First-principles data

At the optB88-vdW level, a free-standing 2D crystal of TaMoReSe<sub>6</sub> (space group #8) (layer count 2) shows a calculated smallest valence-to-conduction band gap at the same k-point of 0.892 eV.

According to PBEsol, Mn<sub>6</sub>Co<sub>5</sub>Ni (space group #71) has a volume per atom of 11.2 Å³ per atom.